Calculated properties

a mean-field microkinetic model on RPBE//rev-vdW-DF2 (worse than guessing on published processes) gives thermal ALD of TiSi2 on Si/Ti-terminated C54-TiSi2(131) (axes a < b < c) from Ti(N(CH3)2)3Cp, then SiH4, then H2 (doses: 10 Pa for 2 s then 100 Pa for 10 s then 100 Pa for 10 s, with 5 s purges) (remark: this model missed its lab check; the precursor already loosens a ligand as it lands; the model has no sink for the precursor's carbon, so any that stays limits growth; saturation is unsure, as dense layers rebuild the surface; no growth of TiSi2; that may be false, as this functional puts deposition too far uphill) a net areal density of Si atoms added per cycle at 400 °C of 0.00 atoms/nm² and a net areal density of Ti atoms added per cycle at 400 °C of 0.00 atoms/nm².
a mean-field microkinetic model on rev-vdW-DF2 (worse than guessing on published processes) gives thermal ALD of Ti5Si3 on Si/Ti-terminated Ti5Si3(0001) from TiCpCl3, then SiH4, then H2 (doses: 10 Pa for 2 s then 100 Pa for 10 s then 100 Pa for 10 s, with 5 s purges) (remark: this model missed its lab check; the model has no sink for the precursor's carbon, so any that stays limits growth; no growth of Ti5Si3, with solid SiC favoured; that may be false, as this functional puts deposition too far uphill) a net areal density of Si atoms added per cycle at 300 °C of 0.0054 atoms/nm², a net areal density of Ti atoms added per cycle at 300 °C of 0.00 atoms/nm², a net areal density of Si atoms added per cycle at 400 °C of 0.00 atoms/nm² and a net areal density of Ti atoms added per cycle at 400 °C of 0.00 atoms/nm².
a mean-field microkinetic model on RPBE//rev-vdW-DF2 (worse than guessing on published processes) gives thermal ALD of ZrSi2 on Si-terminated ZrSi2(021) (axes c < a < b) from ZrCpCl3, then SiH3Cl (doses: 10 Pa for 2 s then 100 Pa for 10 s, with 5 s purges) (remark: this model missed its lab check; the model has no sink for the precursor's carbon, so any that stays limits growth; saturation is unsure, as dense layers rebuild the surface; no growth of ZrSi2; that may be false, as this functional puts deposition too far uphill) a net areal density of Si atoms added per cycle at 100 °C of 0.00 atoms/nm², a net areal density of Zr atoms added per cycle at 100 °C of 0.00 atoms/nm², a net areal density of Si atoms added per cycle at 200 °C of 0.00 atoms/nm², a net areal density of Zr atoms added per cycle at 200 °C of 0.00 atoms/nm², a net areal density of Si atoms added per cycle at 300 °C of 0.00 atoms/nm² and a net areal density of Zr atoms added per cycle at 300 °C of 0.00 atoms/nm².